Q: What does GGA-PBEsol give for neutral antisite Si on the Ga sublattice in GaCaSrSi (space group Amm2) (28-atom host supercell)?
A: The density of states within about 0.4 eV of the Fermi level is 0.419 states/eV per atom.

Task: estimate the GGA-PBEsol result for a neutral Te-site vacancy (4-fold site) in AuNiTe4 (space group P2/m) (24-atom supercell, elemental reference states).
Answer: formation energy 0.96 eV

Task: estimate the r2SCAN+rVV10 result for Te replacing Sb in ZnK2Cs2Sb2 (space group R-3m) (substituted fraction x = 1/8).
Answer: substitution energy -0.06 eV

Task: estimate the r2SCAN+rVV10 result for a two-dimensional (2D) nanosheet of AgSeO3 (space group P21/m) (1 layer thick).
Answer: cleavage energy 0.62 J/m²

Task: estimate the GGA-PBEsol result for Co5NiPt2 (space group Amm2).
Answer: density of states within about 0.4 eV of the Fermi level 1.132 states/eV per atom, spin polarisation near the Fermi level -57.59 %, largest spin moment on one atom 1.729 μB and energy of mixing from Co5Pt3 and Co5Ni3 in the Cmmm structure 4.908 meV/atom

Task: estimate the HISS result for a film with its surfaces parallel to the (001) planes of trinickel phosphide (thickness of about 10 Å, with substitution of the outermost Ni by Cu).
Answer: density of states within about 0.2 eV of the Fermi level 0.240 states/eV per atom

Task: estimate the MS0 result for the neutral O interstitial in W4TaN5 (space group Cm) (30-atom supercell, elemental reference states) (remark: doubtful: it includes the strain energy of another functional's geometry).
Answer: formation energy 3.38 eV

Task: estimate the r2SCAN+rVV10 result for Sc3Ni8Sn (space group Cm).
Answer: density of states within about 0.4 eV of the Fermi level 0.824 states/eV per atom